First-principles data

compound	space group	case	theory	remark	result
cubic TiIrCoAl	F-43m, #216	Fe-on-Ir substitution (FeIr), site fraction 1/8	PBEsol+DMFT	-	long-time d-shell moment in the paramagnet (maximum over sites) 0.640 μB; instantaneous d-shell moment (maximum over sites) 1.705 μB
rhombohedral Pt3Ni4	R3m, #160	Fe-on-Ni substitution (FeNi) (site 3 of 4), 25% Fe doping	PBEsol+DMFT	-	long-time d-shell moment in the paramagnet (maximum over sites) 2.546 μB; instantaneous d-shell moment (maximum over sites) 2.788 μB
triclinic Ni2SeTe2	P-1, #2	(001) surface plane, 5.0 Å thin film	PBEsol+DMFT	-	long-time d-shell moment in the paramagnet (maximum over sites) 0.142 μB; instantaneous d-shell moment (maximum over sites) 1.048 μB; quasiparticle mass enhancement 1/Z 1.260
Sc4TiN4	I4/m	(100) surface, 3.5 Å film	PBEsol+DMFT	-	long-time d-shell moment in the paramagnet (maximum over sites) 1.984 μB; instantaneous d-shell moment (maximum over sites) 2.262 μB
trigonal TlMnAsI6	P312, #149	(11-20) surface plane, 3.7 Å thin film	PBEsol+DMFT	-	long-time d-shell moment in the paramagnet (maximum over sites) 4.840 μB; instantaneous d-shell moment (maximum over sites) 4.856 μB
FeCo2	C2/m	(001) surface, 7.9 Å film	PBEsol+DMFT	-	long-time d-shell moment in the paramagnet (maximum over sites) 2.285 μB; instantaneous d-shell moment (maximum over sites) 2.611 μB
tetragonal LuCu2O4	I4_1/a, #88	neutral missing Lu atom (VLu), supercell of 28 atoms	PBEsol+DMFT	-	long-time d-shell moment in the paramagnet (maximum over sites) 0.147 μB; instantaneous d-shell moment (maximum over sites) 0.840 μB
orthorhombic iron distannide (FeSn2)	Fmmm, #69	Si-on-Sn substitution (SiSn) (site 2 of 2), site fraction 1/24	PBEsol+DMFT	-	long-time d-shell moment in the paramagnet (maximum over sites) 1.176 μB; instantaneous d-shell moment (maximum over sites) 1.997 μB
orthorhombic MoW2O8	Amm2, #38	N-on-O substitution (NO) (site 2 of 6), 12.5% N doping	PBEsol+DMFT	-	long-time d-shell moment in the paramagnet (maximum over sites) 0.169 μB; instantaneous d-shell moment (maximum over sites) 1.595 μB
Ti3WRu2	-	slab cut parallel to the (110) plane, ≈9 Å thick, Ru → Ir substitution at the outermost Ru sites	PBEsol+DMFT	-	long-time d-shell moment in the paramagnet (maximum over sites) 0.121 μB; instantaneous d-shell moment (maximum over sites) 1.589 μB; quasiparticle mass enhancement 1/Z 1.090
C15 TiCr2	-	Sb-on-Ti substitution (SbTi), 25% Sb doping	PBEsol+DMFT	-	long-time d-shell moment in the paramagnet (maximum over sites) 0.154 μB; instantaneous d-shell moment (maximum over sites) 1.977 μB
Rh2NiSn	Fm-3m	Fe substituting for Ni, 1 in 8	PBEsol+DMFT	-	long-time d-shell moment in the paramagnet (maximum over sites) 2.967 μB; instantaneous d-shell moment (maximum over sites) 3.084 μB
Fe2In3GaSe8	C2	-	PBEsol+DMFT	-	long-time d-shell moment in the paramagnet (maximum over sites) 3.308 μB; instantaneous d-shell moment (maximum over sites) 3.385 μB
D03 triiron silicide	-	Rh-on-Fe substitution (RhFe) (next to 8 Fe), site fraction 1/24	PBEsol+DMFT	-	long-time d-shell moment in the paramagnet (maximum over sites) 2.349 μB; instantaneous d-shell moment (maximum over sites) 2.614 μB
hexagonal NbMo3S4Se4	P-6m2, #187	-	PBEsol+DMFT	-	long-time d-shell moment in the paramagnet (maximum over sites) 0.225 μB; instantaneous d-shell moment (maximum over sites) 1.747 μB
V4W5	I4/mmm	(110) surface, 13.0 Å film	PBEsol+DMFT	-	long-time d-shell moment in the paramagnet (maximum over sites) 0.299 μB; instantaneous d-shell moment (maximum over sites) 1.887 μB; quasiparticle mass enhancement 1/Z 1.133
tetragonal Sc2CrPt9	P4/mmm, #123	Ta-on-Sc substitution (TaSc), site fraction 1/4	PBEsol+DMFT	-	long-time d-shell moment in the paramagnet (maximum over sites) 3.903 μB; instantaneous d-shell moment (maximum over sites) 4.064 μB
tetragonal Sc3Co2Pd	P4/mmm, #123	-	PBEsol+DMFT	-	long-time d-shell moment in the paramagnet (maximum over sites) 0.333 μB; instantaneous d-shell moment (maximum over sites) 1.431 μB
Fe3PtNi4	I4/mmm	-	PBEsol+DMFT	-	long-time d-shell moment in the paramagnet (maximum over sites) 2.451 μB; instantaneous d-shell moment (maximum over sites) 2.708 μB
monoclinic VPt3SSe7	Pm, #6	neutral Se on the Pt site (Se_{Pt}) (site 3 of 3), supercell of 24 atoms	PBEsol+DMFT	-	long-time d-shell moment in the paramagnet (maximum over sites) 1.679 μB; instantaneous d-shell moment (maximum over sites) 2.308 μB
Co9PdB4P2	C2/m	far pair	PBEsol+DMFT	-	long-time d-shell moment in the paramagnet (maximum over sites) 0.305 μB; instantaneous d-shell moment (maximum over sites) 1.450 μB
tetragonal Fe8Al	I4/mmm, #139	neutral Al on the Fe site (AlFe) (next to 2 Al and 12 Fe), supercell of 27 atoms	PBEsol+DMFT	-	long-time d-shell moment in the paramagnet (maximum over sites) 2.125 μB; instantaneous d-shell moment (maximum over sites) 2.510 μB
rhombohedral TiTaV2O6	R3, #146	-	PBEsol+DMFT	-	long-time d-shell moment in the paramagnet (maximum over sites) 2.667 μB; instantaneous d-shell moment (maximum over sites) 2.829 μB
tetragonal ZrV2Ga4	I4/mmm, #139	-	PBEsol+DMFT	-	long-time d-shell moment in the paramagnet (maximum over sites) 0.231 μB; instantaneous d-shell moment (maximum over sites) 1.906 μB
orthorhombic Co2NiCu5	Pmm2, #25	neutral Co on the Cu site (CoCu) (site 4 of 5), supercell of 32 atoms	PBEsol+DMFT	-	long-time d-shell moment in the paramagnet (maximum over sites) 1.159 μB; instantaneous d-shell moment (maximum over sites) 1.667 μB
trigonal LiTiTe2	P-3m1, #164	(10-10) surface plane, 10.1 Å thin film	PBEsol+DMFT	-	long-time d-shell moment in the paramagnet (maximum over sites) 1.079 μB; instantaneous d-shell moment (maximum over sites) 1.866 μB; quasiparticle mass enhancement 1/Z 1.763
hexagonal NiCo2Ge2	P-6m2, #187	(11-20) surface plane, 5.8 Å thin film	PBEsol+DMFT	not the ground state	long-time d-shell moment in the paramagnet (maximum over sites) 0.702 μB; instantaneous d-shell moment (maximum over sites) 1.538 μB; quasiparticle mass enhancement 1/Z 2.038
tetragonal Ti4Rh5Cu	P4/mmm, #123	Au-on-Cu substitution (AuCu), site fraction 1/4	PBEsol+DMFT	-	long-time d-shell moment in the paramagnet (maximum over sites) 0.170 μB; instantaneous d-shell moment (maximum over sites) 1.580 μB
monoclinic MnPdO4	P2_1/c, #14	neutral missing Pd atom (VPd), supercell of 36 atoms	PBEsol+DMFT	-	long-time d-shell moment in the paramagnet (maximum over sites) 2.871 μB; instantaneous d-shell moment (maximum over sites) 3.097 μB
tetragonal Pd5HgSe	P4/mmm, #123	Cl-on-Se substitution (ClSe), site fraction 1/4	PBEsol+DMFT	-	long-time d-shell moment in the paramagnet (maximum over sites) 0.025 μB; instantaneous d-shell moment (maximum over sites) 0.684 μB
fcc copper	-	substitutional Cr dopant (CrCu), site fraction 1/27	PBEsol+DMFT	-	long-time d-shell moment in the paramagnet (maximum over sites) 3.931 μB; instantaneous d-shell moment (maximum over sites) 4.065 μB
Nb2Pd3	Fmmm	-	PBEsol+DMFT	-	long-time d-shell moment in the paramagnet (maximum over sites) 0.149 μB; instantaneous d-shell moment (maximum over sites) 1.760 μB; quasiparticle mass enhancement 1/Z 1.130